| Compound | Space group | System | Functional | Result |
|---|---|---|---|---|
| SrPb4S5 | Immm, no. 71 | - | GAM | volume per atom 28.7 A^3/atom |
| Na3AgAu2F6 | C2/m, no. 12 | - | r²SCAN | low-frequency dielectric constant 5.7 |
| SrHfNiAs2 | I-4m2, no. 119 | in the SrTiNiAs2 lattice | r²SCAN | calculated band-gap energy 0.00 eV |
| VZnAl2 | I-4m2, no. 119 | - | HISS | density of states within about 0.2 eV of the Fermi energy 0.269 states/eV per atom; mean carrier speed at the Fermi energy 6.799 10⁵ m/s; Hill-averaged shear modulus GH 77.60 GPa; aggregate Young's modulus Y (VRH) 194.4 GPa; C11 196.3 GPa; C12 154.3 GPa |